First-principles data

At the RPBE level, an isolated sheet of Sc3Sb3SeS2Te6 (remark: doubtful: it includes the strain energy of another functional's geometry) shows an E_mix (reference: ScSbSeTe2 and ScSbSTe2 sheets of the same type) of 0.451 meV atom⁻¹. According to PBEsol, an isolated sheet of Sc3Sb3Se2STe6 (remark: doubtful: the cell and its end members may not have kept one structure) has an E_mix (reference: ScSbSeTe2 and ScSbSTe2 sheets of the same type) of 0.805 meV atom⁻¹.